DFT results

| Compound | Symmetry | Functional | Formation energy [eV/atom] |
|---|---|---|---|
| La3Ag3Sb4 | I-43d | r²SCAN+rVV10 | -0.91 |
| La2Ir | P42/mnm | r2SCAN meta-GGA | -0.68 |
| BaTm2Te4 | Pnma | r²SCAN+rVV10 | -1.81 |
| BiCrIrO6 | P42nm | r²SCAN+U | -1.40 |
| PaPSe | I4/mmm | r2SCAN meta-GGA | -1.39 |
| K2MgPu3O12 | P-1 | r2SCAN meta-GGA | -2.47 |
| Ta4Sn | C2/m | r2SCAN meta-GGA | 0.04 |
| Sc6Rh2In | Immm | r2SCAN meta-GGA | -0.63 |
| Ta2CoAu | P4mm | r2SCAN meta-GGA | -0.07 |
| CoNi2Pt6 | Fmmm | r2SCAN meta-GGA | -0.14 |
| TaNi6Al | P63/mmc | r2SCAN meta-GGA | -0.40 |
| HfTi2C3 | Immm | r2SCAN meta-GGA | -0.97 |
| Cr3Al4 | I4/mmm | r2SCAN meta-GGA | -0.11 |
| Lu4B3C4 | P-1 | r2SCAN meta-GGA | -0.65 |
| La(CO3)F | P-62m | r2SCAN meta-GGA | -2.93 |
| C12H12BIN2O3 | P-1 | r²SCAN+rVV10 | -0.31 |
| LaSc2Fe9 | R-3m | r2SCAN meta-GGA | -0.02 |
| Al5Si | Cm | r2SCAN meta-GGA | 0.13 |
| Ca2GaIrO6 | C2/m | r2SCAN meta-GGA | -2.14 |
| Ti3BTe | P21/m | r2SCAN meta-GGA | -0.62 |
| Ti2FeRh5B2 | P4/mbm | r2SCAN meta-GGA | -0.65 |
| Cu3Se2S | Cmcm | r2SCAN meta-GGA | -0.24 |
| Ag4CuCl8 | C2/m | r²SCAN+U+rVV10 | -0.57 |
| Sc2CrFeSi2C | Cm | r2SCAN meta-GGA | -0.56 |
| LaNi2GaAs | P4/nmm | r2SCAN meta-GGA | -0.82 |
| Ti4FeCo3 | P4/mmm | r2SCAN meta-GGA | -0.37 |
| KPbHF6 | P1 | r2SCAN meta-GGA | -2.22 |
| SrLaSi2 | Amm2 | r2SCAN meta-GGA | -0.64 |
| GaTi3VSe8 | R3m | r2SCAN meta-GGA | -1.18 |
| Pd9CuAu2 | P4/mmm | r2SCAN meta-GGA | -0.06 |
| MgAg7Al4 | P-3m1 | r2SCAN meta-GGA | -0.06 |
| Y2CoAl4Ge2 | I4/mmm | r2SCAN meta-GGA | -0.68 |